Compound, Symmetry, Method, Result
Ag4Au7Ga, No. 2, r²SCAN, silver 4d occupation number per atom 9.9; occupied Ag 4d band center relative to the Fermi level -4.48 eV; gold 5d occupation number per atom 9.7; occupied Au 5d band center relative to the Fermi level -4.41 eV; gallium 4s occupation number per atom 1.5; occupied Ga 4s band center relative to the Fermi level -6.28 eV
NbRu2Zn, No. 123, r²SCAN, average QTAIM charge of Nb 1.29 e; average QTAIM charge of Ru -0.76 e; average QTAIM charge of Zn 0.23 e